| compound | symmetry | case | theory | remark | shortest Cu–S bond length, q = +1 [Å] | displacement of Cu from the lattice site in charge state +1 [Å] |
|---|---|---|---|---|---|---|
| ordered GeSe0.75S0.25 | P-1 | Cu replacing Ge, ordered alloy, Wyckoff position 2i with 1 S and 2 Se neighbors at an average distance of 2.53 Å | HSE06 | this charge state isn't settled | 2.21 | 0.86 |